First-principles data

Formula  Space group  Case  Method  Calculated electronic band gap [eV]
Mg3SSeTe  P3m1  at 0.5 GPa  HSE03  2.1